Simulation summary

gas-phase dissociation W(O)Et4⁺ (rearranged) → WEt4⁺ (rearranged) + O by ωB97M-V//ωB97X-D3(BJ) (remark: not checked against measurements) -> dissociation energy at 0 K 5.57 eV
P-precovered Rh(211) (3.7 P per nm²) with adsorbed RhCl, cell cross-section 1.07 nm^2 by optB88-vdW//rev-vdW-DF2 (remark: the same calculation in rev-vdW-DF2 missed its lab check on clean surfaces) -> formation energy (against Rh(s), HCl(g) and H2(g)) -0.79 eV, change in adsorption energy from the clean surface (positive if weaker) 0.41 eV
P42/nmc ZrO₂ containing 3.12 cation% Mg, compensating O vacancies on 1.56% and further uncompensated O vacancies on 1.56% of the O sites, no applied stress, one SQS realization with cell contents Zr₃₁MgO₆₂ by r2SCAN+rVV10 -> mean Born effective charge of Mg 2.34 e, mean Born effective charge of Zr 5.36 e, mean Born effective charge of O -2.72 e
amorphous InGaO_x (In/Ga = 3/1), O atom (bonded to 1 In and 2 Ga at 1.88 to 2.23 Å), melt-quench model no. 5, without defects by r2SCAN (remark: such values missed their lab check; a learned potential made the glass) -> quadrupole coupling C_Q of ¹⁷O 4.58 MHz, field-gradient asymmetry η 0.69
product complex of the gas-phase ligand exchange Ir(acac)(cod) + Al(CH3)3 → Ir(CH3)(cod) + Al(acac)(CH3)2, singlet; acac: acetylacetonate, cod: 1,5-cyclooctadiene by ωB97X-D3(BJ) -> Al-O distance (bond that the reaction forms) 1.85 Å, Al-O Mayer bond order (bond that the reaction forms) 1.38
Pt diffusion along the coincidence interface of Ir(111) with Ti-terminated TiN(111), matched at 16:13 surface cells, rotated by 13.9°, TiN strained by 0.8% and 0.8% by PBEsol (remark: the same calculation in r2SCAN missed its lab check; an idealized interface) -> energy of the substitutional Pt above the most stable state of Pt there 0.00 eV
clean (110) surface of AlAs, neutral In atom on Al's site, periodic surface cell, 1.36 nm² by RPBE//r2SCAN+rVV10 (remark: r2SCAN+rVV10 missed its lab check) -> segregation energy from the sixth atomic layer to the top atomic layer (negative if favourable) -0.43 eV, segregation energy from the sixth atomic layer to the second atomic layer (negative if favourable) -0.09 eV, segregation energy from the sixth atomic layer to the third atomic layer (negative if favourable) -0.02 eV, segregation energy from the sixth atomic layer to the fourth atomic layer (negative if favourable) -0.01 eV
aqueous oxidation of the Si-H bond of Si-H at a corner of a ten-atom cage cut from silicon and capped with H, as on a (111) face (a cluster model of silicon) by H2O2 with NH3, 3 additional explicit water molecules, 1 M preassociated etchant, stepwise oxidation by LC-ωPBE-D3(BJ)/SMD//B3LYP-D4 (remark: this method missed its lab check; the change with temperature is unreliable) -> log10 of the Eyring rate per bond in s⁻¹ (80 °C, 1 mol/L of preassociated etchant) -9.8
lanthanum on the aluminum site near the interface of a-Al₂O₃ on a-InGa₃Zn₂O₈, 0.4 Å into the amorphous InGa3Zn2O8 from interface 1, at a site bonded to 5 O, Fermi level at the VBM of amorphous InGa3Zn2O8, against double hcp La and fcc Al by r2SCAN (remark: one site in one model; not checked against measurements) -> formation energy (charge +1) 1.38 eV
Si₄O₅N₂ in non-crystalline form, reaction Si-N + HBr → Si-Br + H-N of one molecule with one Si-N bond, for one typical Si–N bond of length 1.73 Å, Si bound to 3 O and 1 N, departing N bound to 3 Si, Si–N–Si angles of 111° and 117° to this bond by r2SCAN+rVV10 (remark: this method missed its lab check on reaction energies; a learned potential made the glass; the attacked bond doesn't fully break) -> reaction energy (from the free gas and the empty glass, negative if favourable) 1.83 eV
Mn monomer on bare GaAs(110) by rev-vdW-DF2 (remark: the same calculation in r2SCAN+rVV10 missed its lab check on barriers) -> hopping diffusion barrier in the easiest direction 0.343 eV, hopping diffusion barrier in the second easiest direction 1.188 eV
amorphous InZnO_x (In/Zn = 1/5), Zn atom (bonded to 4 O; 3.10 Å from the defect) at interstitial H (charge -1; as H on metal; nearest metals Zn at 1.7 Å, Zn at 1.7 Å, Zn at 2.9 Å, Zn at 3.1 Å and Zn at 3.2 Å) by r2SCAN (remark: not checked against measurements; a learned potential made the glass; usually not the lowest form at this charge; without the cell's charged background, about 0.2 eV higher per unit of positive charge; with the core hole its sign may differ) -> initial-state Zn 1s binding-energy shift (relative to its element's mean in the defect-free film) -0.05 eV, initial-state Zn 1s binding-energy shift (relative to the same atom without the defect) 0.06 eV